{"compound": "first-order saddle point on the gas-phase ligand-exchange pathway from BBr3 + TiCl4 to BBr2Cl + TiBrCl3", "system": "2-step reaction in the singlet state, step 2", "method": "ωB97X-D3(BJ)", "d(B–Br) for the bond broken by the reaction [Å]": 2.44, "Mayer bond order for the boron–bromine bond that undergoes cleavage in the reaction": 0.45, "d(Ti–Cl) for the bond broken by the reaction [Å]": 2.70, "Mayer bond order for the titanium–chlorine bond that undergoes cleavage in the reaction": 0.37, "r(B–Cl) for the bond made in the reaction [Å]": 1.82, "Mayer bond order of the new B–Cl bond made by the reaction": 1.03}
{"compound": "the transition state of the gas-phase silylation BBr3 + Si2Cl6 → BBr2SiCl3 + SiBrCl3", "system": "singlet path", "method": "ωB97X-D3(BJ)", "B-Br distance (breaking bond) [Å]": 1.98, "Mayer bond order of the breaking B–Br bond": 1.10, "d(Si–Si) of the breaking bond [Å]": 2.72, "Si-Si Mayer bond order (breaking bond)": 0.44, "forming B–Si bond length [Å]": 2.42, "B–Si Mayer bond order (forming bond)": 0.42}